{"compound": "gaseous BiEt3", "method": "PBE0-D3(BJ)", "Bi-L bond length (L bound through C) [Å]": 2.264, "intrinsic atomic orbital partial charge on the central bismuth [e]": 0.65, "q(Bi) of the central atom from Bader analysis [e]": 0.89}
{"compound": "gaseous BiPh2⁺", "system": "singlet, cation of: diphenylbismuth", "method": "ωB97X-D3(BJ)", "Bi–C interatomic distance (central atom to ligand) [Å]": 2.147, "angle between two Bi–C bonds [°]": 101}